crystal; symmetry; case; theory; result
Zr2TiSe3Te3; P3m1; -; HSE06+D3(BJ); density of states within about 0.2 eV of the Fermi level 0.155 states/eV per atom
β-magnesium molybdate; C2/m; -2.25% (001) biaxial strain, out-of-plane dimension fixed; PET-OMAD-S (machine-learned potential); "energy relative to the unstrained cell 9.317 meV/atom; mean in-plane stress, positive in tension -5.180 GPa"
Ti2MoGe2Si4; C222; -; r²SCAN; volume 14.3 Å³/atom
NaRhF6; R-3; +0.5% biaxial strain parallel to (0001); HSE06; largest spin moment on one atom 1.364 μB